Simulation summary

AlTi in P4/mmm, No. 123 (L10 structure, in shear on (111) along [1-10], other stresses relaxed) was studied in r²SCAN (remark: not checked against measurements; run without spin, though a magnetic state lies lower at the highest stress), where its engineering shear strain at the peak stress equals 21 %.
Within GGA-PBEsol, ScAl3 in Pm-3m, No. 221 (L12 structure, in shear on (001) along [100], other stresses relaxed) (remark: not checked against measurements; in r2SCAN an instability sets in before the peak) is found to have an engineering shear strain at the peak stress of 28 %.
CdSe in F-43m, No. 216 (in shear on (111) along [1-10], other stresses relaxed) was studied in r²SCAN (remark: not checked against measurements), where its engineering shear strain at the peak stress equals 35 %.
NiAl3 in Pnma (cementite-type structure, axes c < a < b, in shear on (010) along [001], other stresses relaxed) was studied in r²SCAN (remark: not checked against measurements), where its engineering shear strain at the peak stress equals 15.8 %.